Computed values

## WGaSi [P4/nmm, No. 129]
r²SCAN, with independent particles results
optical constant k of the film at 365 nm: 2.09
film RI at 365 nm: 3.66